Calculated properties

Q: What does r2SCAN+rVV10 give for an unsupported 8-cation-layer (101) slab cleaved from ferroelectric o-HfO₂ (Pca21) (polar axis c, bare) (remark: this method missed its lab check; it may have no barrier to the lower form; only metastable)?
A: The cation interlayer relaxation Δd_7,8 vs. bulk (counted from the P+ surface) is -11.8 %.